DFT results

| Formula | Symmetry | Case | Functional | Remark | Heat of formation [eV per atom] | experiment |
|---|---|---|---|---|---|---|
| In4Te2SeS | - | 2D form | PBE+D3(BJ) | doubtful: it includes the strain energy of another functional's geometry | -0.31 | - |
| YSc3Al2N6 | P3m1, No. 156 | - | PET-OMat-S (machine-learned potential) | - | -1.59 | - |
| Th2SiGeO8 | I-4m2, No. 119 | - | MACE-MPA-0 (machine-learned potential) | - | -3.25 | - |
| cubic SrF2 | Fm-3m | - | PW91 | doubtful: it includes the strain energy of another functional's geometry | -3.96 | formation enthalpy = -288.89 kcal/mol |
| Sc5Ta5Ge6 | Pm, No. 6 | - | r2SCAN+SOC | doubtful: it includes the strain energy of another functional's geometry | -0.59 | - |
| Bi2Sb2Se3Te3 | Pm | - | r2SCAN+rVV10 | doubtful: it includes the strain energy of another functional's geometry | -0.26 | - |
| NbOBrI | C2 | sheet, 1 layer | PBE+D2 | doubtful: it includes the strain energy of another functional's geometry | -1.56 | - |
| hafnium monosilicide | P6_3/mmc, No. 194 | - | GGA-PBEsol | doubtful: it includes the strain energy of another functional's geometry | -0.45 | HfSi (Pnma): formation enthalpy = -142 kJ/mol (298 K) |
| Hf2TiZrSe7Te | - | 2D form | MACE-MPA-0 (machine-learned potential) | - | -1.23 | - |
| Si3Ge2C | Pm, No. 6 | - | r2SCAN meta-GGA | doubtful: it includes the strain energy of another functional's geometry | 0.30 | - |
| ordered In0.2Ga0.8P | Cm, No. 8 | - | r2SCAN meta-GGA | - | -0.48 | - |
| Sb2STe2 | R3m | - | PBE+D3 | doubtful: it includes the strain energy of another functional's geometry | -0.16 | - |
| rhombohedral indium(III) oxide | - | - | r2SCAN meta-GGA | doubtful: it includes the strain energy of another functional's geometry | -1.86 | formation enthalpy = -925.92 kJ/mol (α, 298 K) |
| K3NaTeSO8 | P3m1, No. 156 | - | revPBE+D3 | doubtful: it includes the strain energy of another functional's geometry | -1.67 | - |
| Hf2ZrSe6 | C2/m, No. 12 | 2D form, 1 layer | rev-vdW-DF2 | doubtful: it includes the strain energy of another functional's geometry | -1.31 | - |
| InGa4PAs4 | Cm, No. 8 | - | r2SCAN meta-GGA | doubtful: it includes the strain energy of another functional's geometry | -0.43 | - |
| In3PSbAs | Pmm2 | - | GGA-PBEsol | - | -0.14 | - |
| Sn3SiGe5C9 | P31m, No. 157 | - | DFT-LDA | - | 0.54 | - |
| Si5C4Ge | I-4 | - | GGA-PBE | - | 0.03 | - |
| ordered AlAs0.5Sb0.5 | R3m, No. 160 | - | GGA-PBEsol | doubtful: it includes the strain energy of another functional's geometry | -0.24 | - |
| molybdenum monocarbide | F-43m, No. 216 | - | PET-MAD-S 1.6 (machine-learned potential) | - | 0.39 | MoC (phase not stated): formation enthalpy = -2 kcal/mol (298 K) |
| MoReS3Se | Pm | - | rev-vdW-DF2 | doubtful: it includes the strain energy of another functional's geometry | -0.64 | - |
| ordered Mg5Al0.5In1.5 | Cm, No. 8 | - | GGA-PBE | - | -0.06 | - |
| In9Ga3Se9TeS2 | P31m, No. 157 | - | DFT-LDA | doubtful: it includes the strain energy of another functional's geometry | -0.51 | - |
| ordered Sn0.5Ge0.25Si0.25 | P3m1, No. 156 | - | PET-OMat-S (machine-learned potential) | - | 0.19 | - |
| Zr2GeSi3N8 | R-3m, No. 166 | - | r2SCAN meta-GGA | doubtful: it includes the strain energy of another functional's geometry | -0.89 | - |
| CoI2 | P-3m1 | sheet, 1 layer | rev-vdW-DF2 | - | -0.25 | - |
| bismuth oxysulfide | I4/mmm, No. 139 | - | SCAN | doubtful: it includes the strain energy of another functional's geometry | -0.98 | - |
| W2MoS4Se2 | Cm, No. 8 | 2D form, 1 layer | PBE+D3(BJ) | - | -0.74 | - |
| AlTaTe4 | P2/m, No. 10 | - | r2SCAN meta-GGA | doubtful: it includes the strain energy of another functional's geometry | -0.35 | - |
| Na3As-type sodium antimonide | - | - | MACE-MPA-0 (machine-learned potential) | - | -0.43 | formation enthalpy = -197.6 kJ/mol |
| PdPtGeSi | Pm, No. 6 | - | WC | doubtful: it includes the strain energy of another functional's geometry | -0.58 | - |